Calculated properties

According to r2SCAN+D3(BJ)+SOC, A15 Ta3Sn has an average DOS within approximately ±0.4 eV of the Fermi level of 0.962 states/eV per atom.

At the HSE06 hybrid DFT level, Ti3Fe2Ga3 [#189] shows an average DOS within approximately ±0.4 eV of the Fermi level of 0.524 states/eV per atom and a max. Γ phonon freq. (computed cell) of 284.9 cm-1.